{"compound": "plasma-free ALD of Co from cobaltocene and H₂O₂ on Co(0001)", "system": "doses: 10 Pa for 2 s then 100 Pa for 10 s, with 5 s purges", "method": "a mean-field microkinetic model on RPBE//rev-vdW-DF2 (worse than guessing on published processes)", "remark": "this model missed its lab check; the model has no sink for the precursor's carbon, so any that stays limits growth; no growth of Co, with solid Co3O4 favoured; that may be false, as this functional puts deposition too far uphill", "net number of Co atoms deposited per unit area per cycle at 300 °C [atoms/nm²]": 0.00, "net number of Co atoms deposited per unit area per cycle at 400 °C [atoms/nm²]": 0.00}